## Al₂PN, isolated sheet
SevenNet-0 (machine-learned potential) results
remark: doubtful: the cell and its end members may not have kept one structure
energy of mixing from AlN and AlP as such sheets: 192.5 meV/atom

## Al₄PN₃, isolated sheet
revTPSS results
remark: doubtful: it includes the strain energy of another functional's geometry
energy of mixing from AlN and AlP as such sheets: 176.0 meV/atom